Simulation summary

(111) surface of germanium with one H atop every top-layer Ge atom, etch step (*Ge)3Ge(NH2) + HCl(g) → (*Ge)2GeCl(NH2) + *GeH (HCl breaking the Ge-Ge back bond), 1.25 nm² supercell | r2SCAN+rVV10 (remark: not checked against measurements) | reaction energy (from the separated reactants to the product): 0.28 eV